| crystal | symmetry | case | theory | remark | result |
|---|---|---|---|---|---|
| B20 CoSi | P213 | silver dopant on a silicon site (Ag_Si), 1 out of 16 | PBEsol+SOC | doubtful: the moment doesn't fit the electron count, so bands are partly filled on this k-mesh | net spin moment of the cell 1.697 μB; largest spin moment on one atom 0.188 μB; largest orbital moment on one atom, in size 0.009 μB |
| tetragonal MgVO2 | I41/amd | titanium dopant on a vanadium site (Ti_V), 1 out of 8 | r2SCAN+D3(BJ) | - | net spin moment of the cell 1 μB; largest spin moment on one atom 2.292 μB |
| Cd6S5Se | P1 | P substituting for S (site 5 of 5), 1 in 10 | PBEsol | doubtful | net spin moment of the cell 0.218 μB; largest spin moment on one atom 0.049 μB |
| Mg2InVO6 | R3 | neutral V vacancy, 40-atom cell | PBEsol+U | - | net spin moment of the cell 5 μB; largest spin moment on one atom 0.653 μB |
| Y2ScInN4 | C2/m | neutral Y vacancy (site 2 of 2), 32-atom cell | HLE17 | - | net spin moment of the cell 3.003 μB; largest spin moment on one atom 0.455 μB |
| beta-Si3N4 | P63/m | indium dopant on a silicon site (In_Si), 1 out of 12 | r2SCAN | doubtful: the moment doesn't fit the electron count, so bands are partly filled on this k-mesh | net spin moment of the cell 0.722 μB; largest spin moment on one atom 0.166 μB |
| monoclinic PtRu2NiGe4 | Pm | gold dopant on a ruthenium site (Au_Ru) (site 1 of 2), dopant: Au, 12.5% | PBEsol+SOC | doubtful: the moment doesn't fit the electron count, so bands are partly filled on this k-mesh | net spin moment of the cell 0.849 μB; largest spin moment on one atom 0.225 μB; largest orbital moment on one atom, in size 0.002 μB |
| Ba2CoSi2O7 | P-421m | Sr substituting for Ba, 12.5% Sr | r2SCAN | - | net spin moment of the cell 12 μB; largest spin moment on one atom 2.566 μB |
| tetragonal Cu2CdGeSe4 | - | rhodium dopant on a cadmium site (Rh_Cd), 1 out of 5 | r2SCAN+D3(BJ) | doubtful: the moment doesn't fit the electron count, so bands are partly filled on this k-mesh | net spin moment of the cell 0.851 μB; largest spin moment on one atom 0.374 μB |
| cubic Cs2RbFeF6 | Fm-3m | neutral rubidium self-interstitial (Rb_i), cell size N_atoms = 30 | r2SCAN+rVV10 | - | net spin moment of the cell 14 μB; largest spin moment on one atom 4.109 μB |
| 2H-WSe2 | - | germanium dopant on a tungsten site (Ge_W), 1 out of 18 | BEEF-vdW | - | net spin moment of the cell 1.991 μB; largest spin moment on one atom 0.207 μB |
| rock-salt PbSe | Fm-3m | Rh substituting for Pb, 1 in 16 | PBEsol | - | net spin moment of the cell 0.997 μB; largest spin moment on one atom 0.352 μB |
| tetragonal RbKMgH4 | I4mm | neutral missing magnesium atom (V_Mg), cell size N_atoms = 63 | TASK | - | net spin moment of the cell 2 μB; largest spin moment on one atom 0.089 μB |
| monoclinic CsAlTe2 | C2 | iodine dopant on a tellurium site (I_Te) (4-fold site), 1 out of 16 | HLE17 | - | net spin moment of the cell 1 μB; largest spin moment on one atom 0.235 μB |
| tetragonal KSb4F13 | I-4 | neutral missing fluorine atom (V_F) (site 4 of 4), cell size N_atoms = 36 | r2SCAN+D3(BJ)-ATM | - | net spin moment of the cell 1 μB; largest spin moment on one atom 0.154 μB |
| rhombohedral BiFeO3 | R3c | Pt substituting for Bi, 1 in 8 | PBEsol | doubtful: the moment doesn't fit the electron count, so bands are partly filled on this k-mesh | net spin moment of the cell 0.893 μB; largest spin moment on one atom 3.515 μB |